First-principles data

Crystal; Space group; Method; Cell volume per atom [Å3/atom]
tetragonal La4 O4 Sb3; No. 139; r2SCAN+rVV10; 23.3
triclinic Ag4 Ir3 O32 S8 V1; No. 2; r2SCANh; 12.6
hexagonal Cu1 La5 Pb3; No. 193; DFT-r2SCAN; 32.3
Cu2HgIn2S5; C2221; HSE06+D3; 21.4